First-principles data

1. amorphous Ga2O3, O atom (bonded to 3 Ga; 3.14 Å from the defect) at interstitial H (charge +1; as a hydroxyl; nearest metals Ga at 2.3 Å, Ga at 2.6 Å, Ga at 2.7 Å, Ga at 2.7 Å and Ga at 2.9 Å): LAK on r2SCAN geometries (remark: such values missed their lab check; a learned potential made the glass) ¹⁷O quadrupole coupling constant (C_Q) 4.52 MHz
2. amorphous gallium zinc oxide with an atomic Ga:Zn ratio of 1:2, O atom (bonded to 2 Ga and 1 Zn; 3.51 Å from the defect) at an O vacancy (charge 0; the missing O was bonded to 3 Ga and 1 Zn; nearest metals Ga at 1.6 Å, Ga at 1.7 Å, Ga at 2.1 Å, Zn at 2.4 Å and Ga at 3.1 Å): r2SCAN (remark: such values missed their lab check; a learned potential made the glass) ¹⁷O quadrupole coupling constant (C_Q) 5.59 MHz, EFG tensor asymmetry 0.88
3. amorphous indium gallium oxide with an atomic In:Ga ratio of 1:2, O atom (bonded to 3 Ga; 1.90 Å from the defect) at an O vacancy holding one H (charge -1; as H on metal; the missing O was bonded to 1 In and 3 Ga; nearest metals Ga at 1.7 Å, Ga at 1.9 Å, Ga at 2.2 Å, In at 2.5 Å and Ga at 3.4 Å): r2SCAN (remark: such values missed their lab check; a learned potential made the glass; it may ionize in a larger cell; metals trap two of the electrons, and in HSE06 such forms are almost never as stable as charge +1) ¹⁷O quadrupole coupling constant (C_Q) 5.57 MHz, EFG tensor asymmetry 0.37
4. amorphous phase of In-Ga-Zn-O with 2:3:1 cation stoichiometry, O atom (bonded to 2 In and 2 Ga; 2.69 Å from the defect) at interstitial H (charge -1; as H on metal; nearest metals Ga at 1.5 Å, Ga at 2.5 Å, Ga at 2.7 Å, In at 2.9 Å and In at 3.2 Å): HSE06 on r2SCAN geometries (remark: such values missed their lab check; a learned potential made the glass; usually not the lowest form at this charge) ¹⁷O quadrupole coupling constant (C_Q) 3.84 MHz
5. amorphous gallium zinc oxide with an atomic Ga:Zn ratio of 1:1, O atom (bonded to 2 Ga and 1 Zn at 1.83 to 1.95 Å) (the lower in coupling of 2 such), melt-quench model no. 3, without defects: HSE06 on r2SCAN geometries (remark: such values missed their lab check; a learned potential made the glass) ¹⁷O quadrupole coupling constant (C_Q) 4.21 MHz
6. amorphous gallium zinc oxide with an atomic Ga:Zn ratio of 1:5, O atom (neighbours Zn at 1.95 Å (which has 4 O), Zn at 1.97 Å (4 O), Zn at 1.99 Å (4 O), Zn at 2.01 Å (4 O); 2.16 Å from the defect) at an O vacancy (charge +2; the missing O was bonded to 4 Zn; nearest metals Zn at 2.1 Å, Zn at 2.4 Å, Zn at 2.5 Å, Zn at 2.5 Å and Zn at 3.0 Å): r2SCAN (remark: such values missed their lab check; a learned potential made the glass) ¹⁷O quadrupole coupling constant (C_Q) -1.20 MHz, EFG tensor asymmetry 0.66
7. amorphous phase of In-Ga-Zn-O with 1:4:1 cation stoichiometry, O atom (bonded to 1 In and 2 Ga at 1.78 to 2.15 Å), melt-quench model no. 4, without defects: r2SCAN (remark: such values missed their lab check; a learned potential made the glass) ¹⁷O quadrupole coupling constant (C_Q) 5.16 MHz, EFG tensor asymmetry 0.71
8. amorphous phase of In-Ga-Zn-O with 1:3:2 cation stoichiometry, O atom (bonded to 2 In and 1 Ga; 3.66 Å from the defect) at interstitial H (charge -1; as a hydroxyl; nearest metals Ga at 2.4 Å, Zn at 2.4 Å, In at 2.7 Å, Ga at 3.0 Å and Ga at 3.0 Å): LAK on r2SCAN geometries (remark: such values missed their lab check; a learned potential made the glass; metals trap two of the electrons, and in HSE06 such forms are almost never as stable as charge +1) ¹⁷O quadrupole coupling constant (C_Q) 5.93 MHz
9. amorphous In-Ga-Zn oxide (In:Ga:Zn = 2:1:2), O atom (bonded to 1 In, 1 Ga and 2 Zn; 3.32 Å from the defect) at an O vacancy holding one H (charge -1; as H on metal; the missing O was bonded to 2 In and 2 Zn; nearest metals In at 2.0 Å, Zn at 2.0 Å, In at 2.1 Å, Zn at 2.3 Å and Ga at 3.4 Å): LAK on r2SCAN geometries (remark: such values missed their lab check; a learned potential made the glass; it may ionize in a larger cell; metals trap two of the electrons, and in HSE06 such forms are almost never as stable as charge +1) ¹⁷O quadrupole coupling constant (C_Q) 2.33 MHz
10. amorphous In-Ga-Zn oxide (In:Ga:Zn = 2:1:3), O atom (bonded to 2 Ga and 1 Zn; to 2 Ga and 2 Zn without the defect; 2.57 Å from the defect) at an O vacancy (charge 0; the missing O was bonded to 1 In, 1 Ga and 2 Zn; nearest metals Zn at 1.6 Å, Zn at 1.6 Å, In at 2.0 Å, Ga at 2.3 Å and Zn at 3.3 Å): HSE06 on r2SCAN geometries (remark: such values missed their lab check; a learned potential made the glass) ¹⁷O quadrupole coupling constant (C_Q) 5.35 MHz
11. amorphous phase of In-Ga-Zn-O with 3:1:1 cation stoichiometry, O atom (bonded to 2 In and 1 Ga at 1.81 to 2.15 Å), melt-quench model no. 5, without defects: r2SCAN (remark: such values missed their lab check; a learned potential made the glass) ¹⁷O quadrupole coupling constant (C_Q) 5.85 MHz, EFG tensor asymmetry 0.38
12. amorphous indium gallium oxide with an atomic In:Ga ratio of 1:1, O atom (bonded to 2 In and 1 Ga; 2.85 Å from the defect) at interstitial H (charge -1; as a hydroxyl; nearest metals Ga at 2.3 Å, Ga at 2.5 Å, In at 2.6 Å, Ga at 2.6 Å and In at 2.9 Å): HSE06 on r2SCAN geometries (remark: such values missed their lab check; a learned potential made the glass; metals trap two of the electrons, and in HSE06 such forms are almost never as stable as charge +1; includes a lasting rearrangement of the glass) ¹⁷O quadrupole coupling constant (C_Q) 5.11 MHz
13. amorphous In-Ga-Zn oxide (In:Ga:Zn = 10:1:1), O atom (bonded to 4 In at 2.09 to 2.30 Å) (the higher in coupling of 2 such), defect-free, quenched sample 6: HSE06 on r2SCAN geometries (remark: such values missed their lab check; a learned potential made the glass) ¹⁷O quadrupole coupling constant (C_Q) 3.02 MHz
14. amorphous gallium zinc oxide with an atomic Ga:Zn ratio of 2:1, O atom (bonded to 2 Ga and 1 Zn; 3.63 Å from the defect) at an O vacancy (charge 0; the missing O was bonded to 2 Ga and 1 Zn; nearest metals Ga at 1.5 Å, Ga at 1.7 Å, Zn at 2.6 Å, Zn at 3.2 Å and Ga at 3.6 Å): r2SCAN (remark: such values missed their lab check; a learned potential made the glass) ¹⁷O quadrupole coupling constant (C_Q) 5.74 MHz, EFG tensor asymmetry 0.15
15. amorphous In-Ga-Zn oxide (In:Ga:Zn = 1:1:2), O atom (bonded to 1 In, 1 Ga and 1 Zn at 1.81 to 2.15 Å), defect-free, quenched sample 7: HSE06 on r2SCAN geometries (remark: such values missed their lab check; a learned potential made the glass) ¹⁷O quadrupole coupling constant (C_Q) 4.62 MHz
16. amorphous indium gallium oxide with an atomic In:Ga ratio of 2:1, O atom (bonded to 2 In and 1 Ga; 3.24 Å from the defect) at an O vacancy (charge +2; the missing O was bonded to 1 In and 2 Ga; nearest metals Ga at 2.1 Å, Ga at 2.2 Å, In at 2.3 Å, Ga at 3.2 Å and In at 3.5 Å): r2SCAN (remark: such values missed their lab check; a learned potential made the glass) ¹⁷O quadrupole coupling constant (C_Q) 5.03 MHz, EFG tensor asymmetry 0.14
17. amorphous phase of In-Ga-Zn-O with 4:1:1 cation stoichiometry, O atom (bonded to 2 In and 2 Zn at 1.95 to 2.20 Å), melt-quench model no. 6, without defects: r2SCAN (remark: such values missed their lab check; a learned potential made the glass; the sign means little, as η is near 1) ¹⁷O quadrupole coupling constant (C_Q) 1.89 MHz, EFG tensor asymmetry 0.94
18. underdense amorphous InGaZnO4 of density 4.75 g/cm³, O atom (neighbours Zn at 1.96 Å (which has 4 O), In at 2.28 Å (5 O), In at 2.30 Å (6 O), In at 2.31 Å (3 O); 3.04 Å from the defect) at an O vacancy with one H 3.0 Å away (charge -1; as H on metal; the missing O was bonded to 2 In and 1 Zn; the metals nearest to the vacant site are In at 1.4 Å, In at 2.4 Å, Zn at 2.6 Å, Ga at 3.1 Å and In at 3.7 Å): HSE06 on r2SCAN geometries (remark: such values missed their lab check; a learned potential made the glass; metals trap two of the electrons, and in HSE06 such forms are almost never as stable as charge +1; the sign means little, as η is near 1) ¹⁷O quadrupole coupling constant (C_Q) -2.08 MHz, EFG tensor asymmetry 0.90
19. amorphous indium gallium oxide with an atomic In:Ga ratio of 1:5, O atom (bonded to 2 In and 2 Ga; 3.05 Å from the defect) at an O vacancy holding one H (charge +1; as H on metal; the missing O was bonded to 1 In and 2 Ga; nearest metals Ga at 1.7 Å, In at 2.1 Å, Ga at 2.3 Å, Ga at 3.2 Å and Ga at 3.4 Å): LAK on r2SCAN geometries (remark: such values missed their lab check; a learned potential made the glass) ¹⁷O quadrupole coupling constant (C_Q) 1.87 MHz
20. amorphous In-Ga-Zn oxide (In:Ga:Zn = 3:2:1), O atom (bonded to 1 In and 2 Ga; 2.90 Å from the defect) at interstitial H (charge -1; as H on metal; nearest metals In at 1.8 Å, Zn at 2.1 Å, Ga at 2.7 Å, Zn at 3.1 Å and Ga at 3.5 Å): r2SCAN (remark: such values missed their lab check; a learned potential made the glass; usually not the lowest form at this charge) ¹⁷O quadrupole coupling constant (C_Q) 4.88 MHz, EFG tensor asymmetry 0.46
21. amorphous In-Ga-Zn oxide (In:Ga:Zn = 1:3:6), O atom (bonded to 2 Ga and 2 Zn at 1.87 to 2.05 Å), defect-free, quenched sample 7: HSE06 on r2SCAN geometries (remark: such values missed their lab check; a learned potential made the glass; the sign means little, as η is near 1) ¹⁷O quadrupole coupling constant (C_Q) -3.53 MHz
22. amorphous indium zinc oxide with an atomic In:Zn ratio of 5:1, O atom (bonded to 3 In; 3.26 Å from the defect) at an O vacancy holding one H (charge +1; as H on metal; the missing O was bonded to 3 In; nearest metals In at 2.1 Å, In at 2.3 Å, In at 2.4 Å, Zn at 3.1 Å and In at 3.8 Å): LAK on r2SCAN geometries (remark: such values missed their lab check; a learned potential made the glass) ¹⁷O quadrupole coupling constant (C_Q) -4.65 MHz
23. amorphous In-Zn oxide (In:Zn = 1:5), O atom (bonded to 1 In and 3 Zn; 3.74 Å from the defect) at an O vacancy (charge +2; the missing O was bonded to 4 Zn; nearest metals Zn at 1.9 Å, Zn at 1.9 Å, Zn at 2.1 Å, Zn at 2.3 Å and Zn at 3.4 Å): LAK on r2SCAN geometries (remark: such values missed their lab check; a learned potential made the glass; includes a lasting rearrangement of the glass) ¹⁷O quadrupole coupling constant (C_Q) 1.43 MHz
24. amorphous In-Zn oxide (In:Zn = 1:3), O atom (bonded to 2 In and 2 Zn at 1.96 to 2.20 Å), defect-free, quenched sample 5: r2SCAN (remark: such values missed their lab check; a learned potential made the glass; the sign means little, as η is near 1) ¹⁷O quadrupole coupling constant (C_Q) 2.38 MHz, EFG tensor asymmetry 0.94
25. amorphous Ga-Zn oxide (Ga:Zn = 5:1), O atom (bonded to 3 Ga and 1 Zn; 3.33 Å from the defect) at interstitial H (charge +1; as a hydroxyl; nearest metals Ga at 2.3 Å, Zn at 2.4 Å, Zn at 2.8 Å, Ga at 3.0 Å and Ga at 3.3 Å): r2SCAN (remark: such values missed their lab check; a learned potential made the glass) ¹⁷O quadrupole coupling constant (C_Q) -1.94 MHz, EFG tensor asymmetry 0.76
26. amorphous In-Ga-Zn oxide (In:Ga:Zn = 5:1:6), O atom (bonded to 2 Ga and 1 Zn; 2.02 Å from the defect) at interstitial H (charge +1; as a hydroxyl; nearest metals In at 2.6 Å, Zn at 2.7 Å, In at 2.8 Å, In at 2.8 Å and Ga at 2.9 Å): HSE06 on r2SCAN geometries (remark: such values missed their lab check; a learned potential made the glass) ¹⁷O quadrupole coupling constant (C_Q) 4.70 MHz
27. amorphous In-Zn oxide (In:Zn = 2:1), O atom (bonded to 3 In and 1 Zn; 3.66 Å from the defect) at an O vacancy (charge 0; the missing O was bonded to 3 In; nearest metals In at 1.6 Å, In at 2.0 Å, In at 2.1 Å, Zn at 3.6 Å and Zn at 3.6 Å): LAK on r2SCAN geometries (remark: such values missed their lab check; a learned potential made the glass) ¹⁷O quadrupole coupling constant (C_Q) 2.14 MHz